{"formula": "UHf22SnO24N16", "sg": "P1, no. 1", "xc": "r2SCANh", "calculated E_gap [eV]": 2.1}
{"formula": "Ag4Ru4O13", "sg": "P2/c, no. 13", "case": "V_O^{×} defect", "xc": "r²SCAN", "net magnetic moment of the vacancy supercell relative to the pristine supercell [μB]": 0.00}
{"formula": "ordered Na1.5Li1.5Sb", "sg": "P-3m1, no. 164", "xc": "HSE06 with spin-orbit coupling", "calculated E_gap [eV]": 1.2}
{"formula": "CsCuS", "sg": "Cmcm, no. 63", "case": "(010) face", "xc": "HSE06, as a correction to r2SCAN+rVV10", "ionization energy I from DFT-HSE06 [eV]": 3.49, "E_vac − E_CBM (HSE06, most stable face) [eV]": 0.80}
{"formula": "Li4Cu2SbAsS8", "sg": "Cm, no. 8", "xc": "DD-r2SCANH with spin-orbit coupling", "calculated E_gap [eV]": 1.8}
{"formula": "BeGeSi29N40", "sg": "Pm, no. 6", "case": "(010) face", "xc": "r²SCAN", "specific surface energy [J/m^2]": 2.4}
{"formula": "Y5GaS4", "sg": "Cmcm, no. 63", "xc": "PBEsol", "cell volume per atom [Å³/atom]": 21}
{"formula": "Ti2AuC", "sg": "P4/nmm, no. 129", "xc": "r²SCAN", "ΔHf [eV atom⁻¹]": -0.7}
{"formula": "KPd2GaSe4", "sg": "P4/nmm, no. 129", "xc": "HSE06", "calculated E_gap [eV]": 1.1}
{"formula": "ordered Hf1.5Zr2.5N", "sg": "Ibam, no. 72", "case": "(021) face", "xc": "r²SCAN", "WF [eV]": 3.7}
{"formula": "CaTbGaTe4", "sg": "Pnma", "xc": "r2SCAN+rVV10", "density [g/cm3]": 5.29, "signed distance to the hull of all other phases (positive above) [meV atom⁻¹]": 29}
{"formula": "K6ZnAs2Te", "sg": "R-3m, no. 166", "xc": "HSE06", "calculated minimum direct energy gap [eV]": 1.69, "calculated band gap with SOC [eV]": 1.61}
{"formula": "BeS", "sg": "Cc, no. 9", "case": "(010) face", "xc": "RPBE", "RPBE molecular adsorption energy of H2 [eV]": -0.06}
{"formula": "TaNbAuC", "sg": "R-3m, no. 166", "xc": "r²SCAN", "ΔHf [eV atom⁻¹]": -0.5}
{"formula": "Cs3Al3Sb4", "sg": "P21/c, no. 14", "xc": "an optimally tuned hybrid (PBE-based, with a spin-orbit correction)", "calculated band gap indirectness (E_dir − Eg) from the optimally tuned hybrid [eV]": 0.00}
{"formula": "Be8Ge8BiP15", "sg": "P1", "xc": "r2SCANh", "cell volume per atom [Å³/atom]": 18}